TASK gives oxygen vacancy near the a-HfO2/a-InGa3Zn2O8 interface (d = 2.6 Å from interface 2 into a-InGa3Zn2O8, first shell 1 Ga / 1 In / 1 Zn) (remark: one site in one model; a metastable level in HSE06; the same calculation in HSE06 missed its lab check) a (+1/0) charge transition level above the a-InGa3Zn2O8 VBM of 1.38 eV.
TASK predicts that near-interfacial H_i defect in an a-Al2O3/a-InGa3Zn2O8 stack (on the a-InGa3Zn2O8 side, 6.4 Å from interface 1, bonds: 1 O at charge +1, 2 Zn at charge -1) (remark: one site in one model; the glass itself may hold the carrier; the same calculation in HSE06 missed its lab check) has a (+1/-1) charge transition level above the a-InGa3Zn2O8 VBM of 2.70 eV.